CdGaSbTe in R3m
functional: PET-OMAD-S (machine-learned potential)
formation enthalpy: -0.2 eV per atom

K4Na2PBi in P-6m2
functional: PET-OMat-S (machine-learned potential)
formation enthalpy: -0.3 eV per atom

Mg2La2Ag3AuIn2 in C2
functional: HSE06
formation enthalpy: -0.4 eV per atom

CrCu3 in Pm-3m
functional: r2SCAN
remark: not the ground state
formation enthalpy: 0.2 eV per atom

BaPdSiGe2 in I4mm
functional: LDA
formation enthalpy: -0.6 eV per atom

Cd2HgZnSe4 in P3m1
functional: r2SCAN
formation enthalpy: -0.6 eV per atom

AgZnGaAl2 in I4mm
functional: r2SCAN-L
remark: doubtful: it includes the strain energy of another functional's geometry
formation enthalpy: 0.1 eV per atom

BaRhNiGa2 in I-4m2
functional: rSCAN
formation enthalpy: -0.5 eV per atom

InAl7As5Bi3 in R3m
functional: PET-OMat-S+D3(BJ) (machine-learned potential)
formation enthalpy: -0.1 eV per atom

CsKCdS2 in P3m1
functional: MS2
formation enthalpy: -0.9 eV per atom

Co9CuPd2 in Immm
functional: r2SCAN
formation enthalpy: 0.0 eV per atom

ordered Al0.5In0.5P0.75Sb0.25 in Pmm2
functional: LDA
formation enthalpy: -0.3 eV per atom

Li2ZnSnSeTe3 in Cm
functional: HSE06
formation enthalpy: -0.7 eV per atom

paraelectric BaAl2O4
functional: PBEsol
formation enthalpy: -3.1 eV per atom
observed: BaAl2O4 (P63): formation enthalpy = -2326 kJ/mol

In2CrN3 in C2/m
functional: PET-OMat-S (machine-learned potential)
formation enthalpy: 0.2 eV per atom

Mg3SrO4 in Cmmm
functional: MACE-MPA-0 (machine-learned potential)
formation enthalpy: -2.6 eV per atom